Simulation summary

## thermal atomic layer deposition of Mo on Mo(110) using MoF5, HI and H2, pulsed in that order, doses: 10 Pa for 2 s then 100 Pa for 10 s then 100 Pa for 10 s, with 5 s purges
a mean-field microkinetic model on RPBE//rev-vdW-DF2 (worse than guessing on published processes) results
remark: this model missed its lab check; no growth of Mo; that may be false, as this functional puts deposition too far uphill
net Mo growth per cycle (100 °C): 0.00 atoms/nm²
net Mo growth per cycle (200 °C): 0.0098 atoms/nm²